Computed values

Cs2Mg(CO3)2 in #166 by HSE06+D3 => net magnetization 0.0 μB per atom